Computed values

K₃Zn₂MnF₉ [P4/mmm, #123] | r2SCAN+U | electrons per atom (filled shells, F 2p): 5.8 | band centre from the valence band top (filled shells, F 2p): -4.44 eV
MgSc₃Zr₂N₆ [C2/m, #12] | r2SCAN | electrons per atom (filled shells, Sc 3d): 1.5 | band centre from the Fermi level (filled shells, Sc 3d): -3.93 eV | electrons per atom (filled shells, Zr 4d): 2.2 | band centre from the Fermi level (filled shells, Zr 4d): -4.52 eV | electrons per atom (filled shells, N 2p): 4.3 | band centre from the Fermi level (filled shells, N 2p): -4.07 eV
La₂Pd₄AgZn₃ [P4̄m2, #115] | r2SCAN | electrons per atom (filled shells, La 5d): 2.2 | band centre from the Fermi level (filled shells, La 5d): -2.51 eV | electrons per atom (filled shells, La 4f): 0.2 | band centre from the Fermi level (filled shells, La 4f): -2.06 eV | electrons per atom (filled shells, Pd 4d): 9.4 | band centre from the Fermi level (filled shells, Pd 4d): -3.12 eV
triclinic H3BO3 [P-1] | r2SCAN+rVV10 | electrons per atom (filled shells, H 1s): 0.4 | band centre from the valence band top (filled shells, H 1s): -6.16 eV | electrons per atom (filled shells, B 2p): 1.1 | band centre from the valence band top (filled shells, B 2p): -4.07 eV | electrons per atom (filled shells, O 2p): 5.0 | band centre from the valence band top (filled shells, O 2p): -2.72 eV
CaZr2Pd3 [P4/mmm] | r2SCAN | electrons per atom (filled shells, Zr 4d): 2.9 | band centre from the Fermi level (filled shells, Zr 4d): -2.65 eV | electrons per atom (filled shells, Pd 4d): 9.3 | band centre from the Fermi level (filled shells, Pd 4d): -3.67 eV
USbSe [P4/nmm, #129] | r2SCAN+rVV10 | electrons per atom (filled shells, U 6d): 2.3 | electrons per atom (filled shells, U 5f): 3.1 | band centre from the Fermi level (filled shells, U 5f): -0.49 eV | electrons per atom (filled shells, Sb 5s): 1.6 | band centre from the Fermi level (filled shells, Sb 5s): -9.52 eV | electrons per atom (filled shells, Sb 5p): 3.2
PdCu₄Ag [F4̄3m, #216] | r2SCAN | electrons per atom (filled shells, Pd 4d): 9.5 | band centre from the Fermi level (filled shells, Pd 4d): -2.46 eV | electrons per atom (filled shells, Cu 3d): 9.8 | band centre from the Fermi level (filled shells, Cu 3d): -2.82 eV | electrons per atom (filled shells, Ag 4d): 9.8 | band centre from the Fermi level (filled shells, Ag 4d): -4.74 eV
Pd8Zn2Bi [C2/m] | r2SCAN | electrons per atom (filled shells, Bi 6p): 3.1 | band centre from the Fermi level (filled shells, Bi 6p): -4.33 eV
SrZnGa₂Si [Imm2, #44] | r2SCAN | electrons per atom (filled shells, Si 3p): 3.4 | band centre from the Fermi level (filled shells, Si 3p): -3.34 eV
Ti₄CuO₂ [Cmcm, #63] | r2SCAN | electrons per atom (filled shells, Ti 3d): 2.9 | band centre from the Fermi level (filled shells, Ti 3d): -2.23 eV | electrons per atom (filled shells, Cu 3d): 9.6 | band centre from the Fermi level (filled shells, Cu 3d): -3.92 eV | electrons per atom (filled shells, O 2p): 4.9 | band centre from the Fermi level (filled shells, O 2p): -7.74 eV
LiAgMgBr₄ [Imma, #74] | r2SCAN+rVV10 | electrons per atom (filled shells, Ag 4d): 9.9 | band centre from the valence band top (filled shells, Ag 4d): -1.81 eV | electrons per atom (filled shells, Br 4p): 5.7 | band centre from the valence band top (filled shells, Br 4p): -2.17 eV
CoPt₂Al₄ [R3̄m, #166] | r2SCAN | electrons per atom (filled shells, Co 3d): 8.0 | band centre from the Fermi level (filled shells, Co 3d): -1.90 eV | electrons per atom (filled shells, Pt 5d): 9.0 | band centre from the Fermi level (filled shells, Pt 5d): -4.78 eV | electrons per atom (filled shells, Al 3p): 2.2 | band centre from the Fermi level (filled shells, Al 3p): -4.42 eV